Calculated properties

crystal	symmetry	system	theory	result
TiSnS2Se2	Pm	-	DFT (LDA)	N(E) within ~0.2 eV of EF 0.270 states/eV per atom
CaO6V2	C2/m	-	DFT-HSE06	calculated smallest valence-to-conduction band gap at the same k-point 4.531 eV
Mo2N	P-31m	lattice fixed to that of V2N	rSCAN	N(E) within ~0.2 eV of EF 0.547 states/eV per atom
Ca2N2Ni	C2/m	-	optB88-vdW	N(E) within ~0.2 eV of EF 0.386 states/eV per atom